First-principles data

- Li8SiO6 (P63cm), at 300 K: r2SCAN frequency below which heat is carried in 100 nm grains (50%) 117 cm-1, frequency below which heat is carried in 100 nm grains (90%) 230 cm-1